First-principles data

| Compound | Space group | Method | Volume [Å³/atom] |
|---|---|---|---|
| ZrCuRbSe$_3$ | Cmcm, orthorhombic | MS2 | 25.2 |